First-principles data

r2SCAN+D3(BJ)-ATM gives the (110) surface of Sc3Zn4Al2 [C2/m] (7.7 Å film) a density of electronic states g(E) within roughly 0.2 eV on either side of the Fermi level of 0.748 states/eV per atom.

SevenNet-0+D3(BJ) (machine-learned potential) predicts that orthorhombic scandium orthotantalate (ScTaO4) [Pmn21] has a mean atomic volume of 19.8 Å³ per atom.

HSE06 predicts that the Se_Br defect in trigonal Sn3Br2I4 [P-3m1] (12.5% Se) (remark: doubtful) has a total spin magnetic moment of the cell of 0.996 Bohr magnetons.

r²SCAN predicts that Al substituting for Fe in FeCo3PtNi3 [R-3m] (1 in 4) has a density of electronic states g(E) within roughly 0.4 eV on either side of the Fermi level of 0.858 states/eV per atom, a near-E_F spin polarization of -68.61 %, a total spin magnetic moment of the cell of 40.35 Bohr magnetons and a largest on-site spin moment of 3.125 Bohr magnetons.

mBEEF gives the Se_P defect (site 2 of 5) in monoclinic ordered In0.2Al0.8P [Cm] (6.67% Se) a theoretical largest energy gap near the Fermi level of 2.080 eV and a theoretical gap between the highest occupied and lowest unoccupied levels of 0.000 eV.

HSE06 gives the As_i[0] defect in tetragonal In5NAs4 [I-4] (30-atom cell, from the pure elements) (remark: doubtful: it includes the strain energy of another functional's geometry) an energy of formation of 3.09 eV.

HISS gives the (110) surface of HfTiAuCu [P4mm] (4.6 Å film) (remark: doubtful: it includes the strain energy of another functional's geometry) an E_surf of 1.86 J m⁻².

PBEsol gives the (101) surface of TlAlPo2 [I4/mcm] (5.4 Å film) a conduction band minimum below the vacuum level of 3.56 eV.

PBEsol predicts that the Pd_Cu defect (site 1 of 2) in kesterite CZGS [I-4] (1 in 8) (remark: doubtful) has a total spin magnetic moment of the cell of 0.122 Bohr magnetons and a largest on-site spin moment of 0.048 Bohr magnetons.

LDA predicts that the (100) surface of Pt7AlGe2 [I4/mmm] (4.0 Å film) (remark: doubtful: it includes the strain energy of another functional's geometry) has an E_surf of 2.19 J m⁻².

r²SCAN gives the V_Pd[0] defect (site 1 of 5) in tetragonal InPd14Sb [P4/mmm] (32-atom cell, from the pure elements) an energy of formation of 1.49 eV.

SCAN+rVV10 gives rhombohedral Sn4AuCo2 [R-3m] a theoretical electronic band gap of 0.00 eV.

TPSS gives hexagonal Al4Pd2Sc3 [P-6] a density of electronic states g(E) within roughly 0.4 eV on either side of the Fermi level of 0.450 states/eV per atom.

HSE06 predicts that rhombohedral CuSr2Ba [R-3m] has a density of electronic states g(E) within roughly 0.2 eV on either side of the Fermi level of 0.931 states/eV per atom and a mean Fermi velocity ⟨v_F⟩ of 3.044 10⁵ m/s.

HSE06 gives As substituting for P (site 2 of 2) in B2PSb [R3m] (1 in 18) a theoretical largest energy gap near the Fermi level of 0.903 eV and a theoretical gap between the highest occupied and lowest unoccupied levels of 0.903 eV.

PBEsol predicts that orthorhombic NiPt4Co2Fe3(110) surface [Pmm2] (4.3 Å film) has a density of electronic states g(E) within roughly 0.2 eV on either side of the Fermi level of 1.064 states/eV per atom, a near-E_F spin polarization of -59.90 % and a largest on-site spin moment of 3.066 Bohr magnetons.